At the r2SCAN+rVV10 level, a film of Ta2O5(100) on ML WS2 (remark: this method missed its lab check) shows an out-of-plane static εr of the film of 28.1. At the r2SCAN+rVV10 level, a film of Zr3GeO8(001) on rock-salt NbN(100) (remark: carriers leaked into the film; an idealized interface; this method failed its lab check) shows a clamped-ion interfacial 1/C of -1.1 m²/F and a clamped-ion EOT penalty of -0.4 angstrom. According to r2SCAN+rVV10, a film of t-HfO2(001) on InGaN2(100) [wurtzite (11-20)] has a work of separation W_sep of 1.81 J m⁻², a closest atomic contact across the interface of 1.87 angstrom and a potential step due to the interface dipole of 0.48 eV. At the r2SCAN+rVV10 level, a film of Ta2N(10-10) on IrGe(001) shows a work of separation W_sep of 3.64 J m⁻², a closest atomic contact across the interface of 2.28 angstrom and a contact potential difference of -0.62 eV.